Crystal; Symmetry; Functional; Remark; Result
(1 1 6) CoGa2N3 surface; P-4m2; r2SCAN; -; surface energy 1.78 J/m²
Rb15LiAg8Tb8Cl48; Fmm2; HSE06; 4f levels left out; calculated band gap 5.04 eV